Compound & System & Functional & Largest change in C-N bond length on adsorption [Å] \\
\hline
ZrCp(NMe2)3 adsorbed on bare monoclinic HfO2(-111) & non-dissociative adsorption, θ = 0.76 nm⁻² & r2SCAN+rVV10 & 0.033 \\